Calculated properties

Crystal, Symmetry, System, Theory, Remark, Result
Nb5Fe, "Cmmm, orthorhombic", -, PBEsol, -, θD^el 363.7 K
CaZrN2, "R-3m, rhombohedral", at 1.5 gigapascals, r2SCAN, -, relative change in volume ΔV/V0 -0.841 %
ordered Cd0.25Zn0.75Te, "P-4m2, tetragonal", (001) in-plane biaxial strain of -1.6%, PBEsol, -, V/N 29.0 Å³/atom
MoAl2, "Cmcm, orthorhombic", -, PBEsol, -, V/N 14.9 Å³/atom
InGa3P2As2, "P-4m2, tetragonal", -, r2SCAN, -, elastic tensor component C33 120.3 GPa; elastic tensor component C44 55.26 GPa; polycrystalline Poisson's ratio ν (Hill average) 0.250; empirically estimated Vickers hardness 6.755 GPa; longitudinal wave velocity of the polycrystalline aggregate 5.243 km s⁻¹; transverse elastic wave velocity in the polycrystal 3.026 km s⁻¹
CsAuS, "Cmcm, orthorhombic", -, PBEsol, -, θD^el 105.2 K
Ga3AlPAs3, "R3m, rhombohedral", at 4 gigapascals, HSE06, -, lowest ω_opt(Γ) (< 0 if imaginary) 52.58 cm-1
TiNb, "Pm-3m, cubic", -, PBEsol+DMFT, -, largest paramagnetic-state d-shell local moment at long times 0.296 μB; largest instantaneous d-shell magnetic moment 1.792 μB; quasiparticle mass enhancement factor m*/mb 1.208
HHgCl3, P-1, at 1.5 GPa, HSE06+D3, -, theoretical band gap 4.22 eV
hafnium lead carbide, "P63/mmc, hexagonal", (0001) in-plane biaxial strain of -1.5%, r2SCAN, -, V/N 17.6 Å³/atom
LaCoNiAs2, "I-4m2, tetragonal", "uniaxial [001] strain of -3%, laterally clamped", PBEsol+DMFT, -, largest paramagnetic-state d-shell local moment at long times 0.424 μB; largest instantaneous d-shell magnetic moment 1.405 μB; quasiparticle mass enhancement factor m*/mb 1.540
Si7C, P-4m2, -2.4% biaxial strain in the (110) plane, r2SCAN, -, mean density of states in a window of roughly ±0.2 eV centred on EF 0.031 states/eV per atom; total energy per atom referenced to zero strain 14.04 meV/atom; mean in-plane normal stress in the tension-positive convention -5.536 GPa
Co2FeAl, "Fm-3m, cubic", uniaxial strain ∥ [001]: -2.4%, PBEsol, -, lowest ω_opt(Γ) (< 0 if imaginary) 249.1 cm-1
ZrCo2As2, "I4/mmm, tetragonal", -, HSE06, -, lowest ω_opt(Γ) (< 0 if imaginary) 107.2 cm-1
NaBaAs, F-43m, on the lattice of NaBaSb, SCAN0, -, "theoretical direct gap Eg,dir 2.351 eV"
Al3PAs2, "I-4m2, tetragonal", at 3 gigapascals, PBEsol, -, "theoretical direct gap Eg,dir 1.664 eV"
ditin trioxide, "R-3, rhombohedral", (0001) in-plane biaxial strain of -1.2%, rVV10, without LO-TO splitting, highest Γ-point phonon frequency 600 cm-1
KRbAuBr3Cl, "Pm, monoclinic", -, PBEsol, -, V/N 33.6 Å³/atom
Sc2InGaN4, Cmmm, "+3.6% biaxial strain in the (100) plane, other dimensions held", TASK, -, theoretical band gap 0.77 eV
Hf2Ti3Ir, R-3m, -, SevenNet-0 (machine-learned potential), -, compression modulus 143 GPa
La3Sb2Te, "P-3m1, trigonal", -, SG4, -, V/N 33.1 Å³/atom
PrOF, P4/nmm, -, MACE-MPA-0 (machine-learned potential), -, V/N 13.8 Å³/atom
MgZnSe2, P-4m2, -, PET-OMAD-S (machine-learned potential), -, E_form -0.93 eV per atom
BaCaZnBi2, Cmc21, -, PBEsol, without LO-TO splitting, highest Γ-point phonon frequency 215 cm-1